Computed values

NiNb₂S₄Se₂, tellurium incorporated on the sulfur sublattice (next to 3 Nb) in a sheet, on 1 of 12 sublattice sites | r2SCAN+SOC (remark: doubtful: it includes the strain energy of another functional's geometry) | substitution energy: 0.99 eV